- In2GaBAs4 (Pm), Se substituting for As (site 7 of 8), 1 in 16: DFT-PBEsol (remark: doubtful) substitutional energy -0.23 eV